Formula & Space group & System & Theory & Result \\
\hline
NiIr2Si & #140 & (101) facet, top layer Ir, then NiSi & DFT-r2SCAN & local moment on the nickel atoms nearest the surface 0.26 Bohr magnetons \\
WO5P & #33 & (100) facet, top layer O, then P & r2SCAN+U & local moment on the tungsten atoms nearest the surface 0.42 Bohr magnetons \\
C2H7GdO8S & #2 & (001) facet, top layer H, then H & r2SCAN+rVV10 & local moment on the gadolinium atoms nearest the surface 6.89 Bohr magnetons \\
Fe4MnSi3 & #38 & (010) facet, top layer 2 Si, then 2 Fe & DFT-r2SCAN & local moment on the iron atoms nearest the surface 2.34 Bohr magnetons; local moment on the manganese atoms nearest the surface 3.25 Bohr magnetons \\
CrGaCu2O4 & #164 & (01-11) facet, top layer half a layer of O, then half a layer of CuO, half a layer of Ga, half a layer of CuO, half a layer of O and Cr & r2SCAN+U & local moment on the chromium atoms nearest the surface 2.24 Bohr magnetons \\
SrCoC2O6 & #2 & (1-11) facet, top layer O, then O and SrCoC2O2 & r2SCAN+U & local moment on the cobalt atoms nearest the surface 2.59 Bohr magnetons \\
hexagonal MnNiGe & P63/mmc & (10-10) surface, ending in half a plane of Mn over NiGe & DFT-r2SCAN & local moment on the manganese atoms nearest the surface 3.96 Bohr magnetons \\
CrBa2O4 & #14 & (011) facet, top layer O, then O and Ba & r2SCAN+U & local moment on the chromium atoms nearest the surface 1.47 Bohr magnetons \\
IrCoHfSc & #216 & (100) facet, top layer half a layer of CoIr, then ScHf & DFT-r2SCAN & local moment on the cobalt atoms nearest the surface 1.33 Bohr magnetons \\
KGdPdO3 & C2/m & (100) surface, ending in O over GdO & DFT-r2SCAN & local moment on the gadolinium atoms nearest the surface 6.84 Bohr magnetons \\
iron(II) tetrafluoroborate & #12 & (100) facet, top layer half a layer of F, then B, half a layer of F and 2 F & r2SCAN+U+rVV10 & local moment on the iron atoms nearest the surface 3.49 Bohr magnetons \\
Sr2CuMnO3S & P4/nmm & (100) surface, ending in Sr2CuMnO3S over Sr2CuMnO3S & DFT-r2SCAN & local moment on the manganese atoms nearest the surface 3.06 Bohr magnetons \\
ReGdB4 & #55 & (010) facet, top layer B, then B and Gd & DFT-r2SCAN & local moment on the gadolinium atoms nearest the surface 6.98 Bohr magnetons \\
PtLaO3 & #57 & (100) facet, top layer LaO2, then O & DFT-r2SCAN & local moment on the platinum atoms nearest the surface 0.51 Bohr magnetons \\
Yb2(C2O4)(HPO3)2·4H2O & #2 & (01-1) facet, top layer H, then OH & DFT-r2SCAN & local moment on the ytterbium atoms nearest the surface 0.94 Bohr magnetons \\
GaCu2F6 & #58 & (001) facet, top layer Cu, then 2 F & DFT-r2SCAN & local moment on the copper atoms nearest the surface 0.11 Bohr magnetons \\